DFT-PBEsol run on Mn6Fe2Co in Immm finished: Mn–neighbour distance averaged over the 8 closest atoms = 2.394 angstrom
DFT-PBEsol run on MnV3Cr3Ru in Pmmm finished: Mn–neighbour distance averaged over the 8 closest atoms = 2.470 angstrom